{"compound": "LiNi5", "space_group": "R32", "system": "spins ferromagnetic", "method": "PBEsol", "net magnetic moment [μB per atom]": 0.4}
{"compound": "Pd₄CuIn₅", "space_group": "P3m1", "system": "biaxial ε∥ = -1%, (0001) plane", "method": "r2SCAN", "lattice constant a [Å]": 3.197, "lattice constant c [Å]": 20.95, "density [g/cm³]": 9.522, "mean distance to the nearest neighbour [Å]": 2.724, "shortest distance from In to its first shell of neighbours [Å]": 2.706, "longest distance from In to its first shell of neighbours [Å]": 2.785}
{"compound": "Ti₄AgAl₅", "space_group": "P4/mmm", "system": "ε_[001] = +2.4%, uniaxial", "method": "SCAN", "computed band gap [eV]": 0.0}
{"compound": "InAl₂N₂As", "space_group": "P3m1", "system": "at the lattice parameters of GaAl₂N₂As", "method": "PBEsol", "density of states within about 0.4 eV of the Fermi level [states/eV per atom]": 0.253}
{"compound": "LiAgAl₂Se₄", "space_group": "I4̄", "method": "MACE-MPA-0 (machine-learned potential)", "bulk modulus [GPa]": 41}
{"compound": "Ba2IrO4", "space_group": "I4/mmm", "system": "-1% biaxial strain in the (001) plane", "method": "MN15-L", "density of states within about 0.2 eV of the Fermi level [states/eV per atom]": 0.483}
{"compound": "TiTaCo", "space_group": "Fmmm", "system": "biaxial ε∥ = +1.5%, (010) plane", "method": "PET-MAD-S 1.6 (machine-learned potential)", "volume [Å³ per atom]": 15}
{"compound": "MgCd₃O₄", "space_group": "P4̄m2", "method": "HSE12", "computed band gap [eV]": 2.0}
{"compound": "PtS₂O₈", "space_group": "C2/m", "method": "LDA", "computed smallest direct gap [eV]": 2.075}
{"compound": "Sc₆CuTeSe", "space_group": "P6̄2c", "method": "PBEsol", "density of states within about 0.4 eV of the Fermi level [states/eV per atom]": 1.114, "highest zone-centre vibration of the computed cell [cm⁻¹]": 267.2, "energy relative to the P-6 order [meV/atom]": 6.223}
{"compound": "Sn₂ZnBi₂", "space_group": "I4/mmm", "method": "HSE06", "computed band gap [eV]": 0.0}
{"compound": "Ba₂SrZr₂TiO₉", "space_group": "P3̄m1", "method": "PBEsol", "formation energy [eV per atom]": -3.4}
{"compound": "VPtSe₃Te", "space_group": "Cm", "method": "r2SCAN+D3(BJ)", "shortest distance from Te to its first shell of neighbours [Å]": 2.630, "longest distance from Te to its first shell of neighbours [Å]": 2.767}
{"compound": "W₂CoRh", "space_group": "P1", "system": "P1 ordered phase, 67% dissimilar pairs", "method": "r2SCAN+rVV10", "density of states within about 0.4 eV of the Fermi level [states/eV per atom]": 0.783}
{"compound": "Zr₅Se₆Te₄", "space_group": "P3̄m1", "system": "biaxial ε∥ = +1%, (0001) plane", "method": "r2SCAN+rVV10", "lattice constant a [Å]": 3.897, "lattice constant c [Å]": 32.03, "density [g/cm³]": 5.678, "mean distance to the nearest neighbour [Å]": 2.769, "shortest distance from Se to its first shell of neighbours [Å]": 2.685, "longest distance from Se to its first shell of neighbours [Å]": 2.717}
{"compound": "PbCO₃", "space_group": "Pmmn", "system": "under 4 GPa pressure", "method": "HSE06", "computed band gap [eV]": 4.9, "measured": "PbCO3 (Pnma) at ambient pressure: band gap = 4.4 eV"}
{"compound": "Sr₄Sb₂O", "space_group": "I4mm", "method": "SevenNet-l3i5 (machine-learned potential)", "shear modulus (Hill average) [GPa]": 18.00, "Young's modulus (Hill average) [GPa]": 46.49, "elastic constant C11 [GPa]": 65.51, "elastic constant C12 [GPa]": 26.81, "elastic constant C13 [GPa]": 23.86, "elastic constant C33 [GPa]": 56.11}
{"compound": "PtZr₂S₃Se₃", "space_group": "R3", "method": "r2SCAN+rVV10", "hole mass (harmonic mean over directions) [m_e]": 0.464}
{"compound": "B₂S₂O₉", "space_group": "C2", "system": "biaxial ε∥ = +1%, (001) plane", "method": "r2SCAN+D3(BJ)", "mean electron effective mass [electron masses]": 0.64}
{"compound": "Ca₄Hf₃O₁₀", "space_group": "I4/mmm", "method": "r2SCAN", "density [g/cm³]": 6.102, "mean distance to the nearest neighbour [Å]": 2.146, "lattice constant a [Å]": 4.063, "lattice constant c [Å]": 28.21, "mean distance from the Ca site to its first shell of neighbours [Å]": 2.818}
{"compound": "Y₅Mo₂O₁₂", "space_group": "C2/m", "system": "ε_[100] = +1.5%, uniaxial", "method": "PBEsol", "largest spin moment on one atom [μB]": 0.313, "energy relative to the unstrained cell [meV/atom]": 1.909, "uniaxial stress, positive in tension [GPa]": 3.381}
{"compound": "Ge₄SSeTe₂", "space_group": "R3m", "system": "R3m ordered phase, 40% dissimilar pairs", "method": "r2SCAN", "energy relative to the R3m order with 20% unlike pairs [meV/atom]": -2.291}
{"compound": "Ba₄Mg₃Cd", "space_group": "P4/mmm", "method": "HSE06", "volume [Å³ per atom]": 41}
{"compound": "Cs4Pb4I3Cl9", "space_group": "Pm", "system": "+2% biaxial strain in the (100) plane", "method": "r2SCAN", "lattice constant a [Å]": 9.364, "lattice constant b [Å]": 4.640, "lattice constant c [Å]": 17.54, "density [g/cm³]": 4.491, "mean distance to the nearest neighbour [Å]": 3.034, "shortest distance from Pb to its first shell of neighbours [Å]": 2.718}